crystal; space group; case; method; net magnetization [μ_B/atom]
SrCaRu2O6 (strontium calcium ruthenium oxide); I-42m, #121; P = 12 GPa; PBEsol; 0.25